DFT results

[r2SCAN] orthorhombic Al2GaN3 (Immm): conduction-band effective mass = 0.39 m₀
[HSE06] BiSbSe2Te, isolated sheet, uniaxial Δa/a0 = +4%, with a the shortest lattice vector (remark: doubtful): electron affinity (EA) = 4.88 eV
[r2SCAN] monoclinic Ge2IrNi3Si2 (Pm), (100)-plane biaxial strain: +3%: calculated energy band gap = 0.00 eV
[PET-MAD-S 1.6 (machine-learned potential)] monoclinic AlGaIn4P6 (Pm), uniaxially strained by -3% along [100]: cell volume per atom = 23.5 Å3/atom
[SevenNet-l3i5 (machine-learned potential)] hexagonal Mn2SSe (P-6m2) (remark: doubtful: it relaxed to a cell whose proportions differ from the given one's by over 8%): cell volume per atom = 18.0 Å3/atom
[r2SCAN] orthorhombic O4ScTa (Pmn2_1): conduction-band effective mass = 0.91 m₀
[PBE] tetragonal Li3PTe4 (I-42m): conduction-band effective mass = 0.73 m₀
[PBEsol] monoclinic Ge5Pb3 (Pm): cell volume per atom = 28.0 Å3/atom
[LDA] trigonal AsGa2P (P3m1), (0001)-plane biaxial strain: -1.5%: ΔE vs. the undeformed cell = 5.844 meV/atom, mean biaxial stress (tension positive) = -3.064 GPa
[r2SCAN] tetragonal CNTaTi (P4/mmm): length of lattice vector a = 3.082 Å, unit cell dimension c = 4.376 Å, theoretical density = 10.18 g/cm^3, avg. NN distance rNN = 2.179 Å, min. C–1NN distance = 2.179 Å, longest C bond length in the first coordination shell = 2.188 Å
[GW (G0W0 from PBE)] tetragonal BaO6PbZr2 (P4/mmm): calculated min. direct gap = 4.503 eV
[PBE0@PBE] hexagonal K3Sb: calculated min. direct gap = 1.649 eV [measured: band gap 1.1 eV (hexagonal, Na3As type, n-type)]
[LDA] orthorhombic Br2Cd3Cl2F2 (Fmmm), uniaxially strained by +1% along [001], zero transverse strain (remark: doubtful): hole conductivity effective mass (directional harmonic mean) = 0.691 m₀
[LDA] tetragonal Mn5Pt2Re (P4/mmm), (001)-plane biaxial strain: -1.5%: density of electronic states g(E) within roughly 0.2 eV on either side of the Fermi level = 0.755 states/eV per atom, spin polarization P close to the Fermi level = -10.17 %, maximum site-projected spin moment = 2.735 μB
[PBE+D3(BJ)] monoclinic Mo2S4Se2W (Cm): cell volume per atom = 18.1 Å3/atom
[GFN1-xTB (tight binding)] hexagonal close-packed Rh, uniaxially strained by +2.4% along [11-20], zero transverse strain (remark: without LO-TO splitting): maximum zone-center phonon frequency (no LO-TO splitting) = 170 cm^-1
[PBE0@PBE] WMoS3Te (P3m1), +2% biaxial strain in the (0001) plane (remark: doubtful: the step to a band edge, which was taken from another method's bands, may not hold here): calculated min. direct gap = 2.146 eV
[MACE-MPA-0 (machine-learned potential)] cubic AlAuFeMn (F-43m) (remark: without LO-TO splitting): maximum zone-center phonon frequency (no LO-TO splitting) = 271 cm^-1
[rVV10] orthorhombic B3Sb4Sc (Imm2), at 3 gigapascals: density of electronic states g(E) within roughly 0.2 eV on either side of the Fermi level = 0.535 states/eV per atom
[PBE] trigonal Mo4SSe7 (P3m1), (0001)-plane biaxial strain: -0.5%: conduction-band effective mass = 0.57 m₀
[PBE] rhombohedral FeNiO6Si2 (R-3), (0001)-plane biaxial strain: +1%: length of lattice vector a = 5.096 Å, unit cell dimension c = 14.66 Å, theoretical density = 4.031 g/cm^3, avg. NN distance rNN = 1.709 Å, min. Ni–1NN distance = 2.132 Å, longest Ni bond length in the first coordination shell = 2.132 Å
[revTPSS] FeB-type BTi, under +4.5% shear between [001] and [010]: density of electronic states g(E) within roughly 0.2 eV on either side of the Fermi level = 0.487 states/eV per atom
[PBEsol] orthorhombic Ge9Sn (Imm2): E_form = 0.02 eV atom⁻¹
[r2SCAN] TiMoCS (P-6m2): density of electronic states g(E) within roughly 0.2 eV on either side of the Fermi level = 0.435 states/eV per atom
[PET-OMat-S (machine-learned potential)] tetragonal IrNiRu (I4mm): bulk modulus B = 264 GPa
[PBEsol] anti-CdI2-type OTi2 (P-3m1) (remark: doubtful): intraband plasma energy for polarisation parallel to the basal plane = 2.959 eV
[r2SCAN] monoclinic MoNb2W (P2/m): density of electronic states g(E) within roughly 0.2 eV on either side of the Fermi level = 0.618 states/eV per atom, average vF = 6.362 10⁵ m/s
[PBEsol] monoclinic BiNbTe5 (Pm), lattice fixed to that of TaNbTe5: calculated energy band gap = 0.00 eV
[optB88-vdW] monoclinic HfPtS4 (P2/m): hole conductivity effective mass (directional harmonic mean) = 0.588 m₀
[revTPSS] tetragonal CoHfNiSi2 (I-4m2): cell volume per atom = 13.0 Å3/atom
[PBE] MoSiC2 (P3m1), -0.75% biaxial strain in the (0001) plane: density of electronic states g(E) within roughly 0.2 eV on either side of the Fermi level = 0.439 states/eV per atom, ΔE vs. the undeformed cell = 1.630 meV/atom, mean biaxial stress (tension positive) = -2.980 GPa
[PBEsol] trigonal Co3MoRu2 (P3m1): length of lattice vector a = 2.636 Å, unit cell dimension c = 12.21 Å, theoretical density = 10.73 g/cm^3, avg. NN distance rNN = 2.498 Å